Computed values

ReNiPdSe6 (space group P312)
functional: rVV10
remark: without LO-TO splitting
top zone-centre optical mode: 220 cm⁻¹

Au3TaSe2Te2 (space group Cmm2)
functional: DFT (PBEsol)
remark: without LO-TO splitting
top zone-centre optical mode: 243 cm⁻¹

LaNiBi2 (space group P4/nmm), on the lattice of LaPdBi2
functional: DFT (PBEsol)
remark: without LO-TO splitting
top zone-centre optical mode: 147 cm⁻¹

Co2Al2Si (space group P-3m1), -1% uniaxial strain along [0001]
functional: MACE-MPA-0 (machine-learned potential)
remark: without LO-TO splitting
top zone-centre optical mode: 358 cm⁻¹